First-principles data

At the RPBE on r²SCAN geometries level, La migration by the vacancy mechanism in RhAl in Pm-3m (on Rh's site, paired with a vacancy of Rh) (remark: not checked against measurements; may not be converged with the cell's size; the host rearranges differently round the pair and the lone vacancy) shows an Eb(solute–vacancy), with Eb > 0 for attraction of 0.57 eV.
According to PBEsol on r²SCAN geometries, vacancy-assisted Sb migration in AlIr in Pm-3m (occupying the Ir lattice site, associated with a missing Ir atom) (remark: not checked against measurements; may not be converged with the cell's size) has an Eb(solute–vacancy), with Eb > 0 for attraction of 0.31 eV.